First-principles data

DFT-PBEsol predicts that YScTa2O8 (space group P2) (-1% uniaxial strain along [010]) has a longest distance from Ta to its first shell of neighbours of 2.179 Å and a mean transverse strain of 0.191 %.
DFT-PBE predicts that ScGaTa2O8 (space group Imm2) (at 7.5 GPa) has a longest distance from Ta to its first shell of neighbours of 2.065 Å and a change in volume of -3.473 %.
DFT (r2SCAN) predicts that Ta3NbN4O4 (space group Cm) (+1% biaxial strain in the (001) plane) has a longest distance from Ta to its first shell of neighbours of 2.394 Å and a strain normal to the (001) plane of -0.567 %.
DFT-PBEsol predicts that Ta2O5 (space group Pmmn) (under uniaxial strain of -1.5% in the [001] direction) has a longest distance from Ta to its first shell of neighbours of 2.203 Å and a mean transverse strain of 0.121 %.